| Compound | Space group | Method | Modulus of elasticity in shear [GPa] | Young's modulus [GPa] | experiment |
|---|---|---|---|---|---|
| trigonal Al9C5Mn2N | P3m1 | r²SCAN | 87 | 212 | - |
| Ra2Ge | Pnma | r²SCAN | 12 | 30 | - |
| rhombohedral Ga3HfN5Zn | R3m | r2SCAN+rVV10 | 111 | 280 | - |
| kusachiite (Bi2CuO4) | - | r2SCAN+U | 28 | 72 | - |
| trigonal Al2CN2W | P3m1 | r²SCAN | 132 | 337 | - |
| tetragonal Be2GaLiSe4 | I-4 | r2SCAN+rVV10 | 36 | 90 | - |
| monoclinic N3Y2Zr2 | C2/m | r²SCAN | 106 | 260 | - |
| tetragonal GeS2 | I-42d | r²SCAN | 16 | 40 | GeS2 (amorphous): shear modulus 6.06 GPa (glass, listed for glass transition range), Young's modulus 20 GPa |
| As2Te2Se | P21/c | r2SCAN+rVV10 | 12 | 30 | - |
| Nb2VO4 | Pnnm | r2SCAN+U | 120 | 295 | - |
| tetragonal CuSe2Zn | I-42d | r²SCAN | 15 | 43 | - |
| rhombohedral Br3Sc | R-3 | r2SCAN+rVV10 | 10 | 25 | - |
| CsLaCd2Te2S2 | R-3m | r2SCAN+rVV10 | 15 | 39 | - |
| trigonal CMoN2Ta2 | P3m1 | r²SCAN | 245 | 598 | - |
| monoclinic CoO8SnTa2 | C2/c | r2SCAN+U | 82 | 216 | - |
| tetragonal Al4CrFe | P4/mmm | r²SCAN | 104 | 245 | - |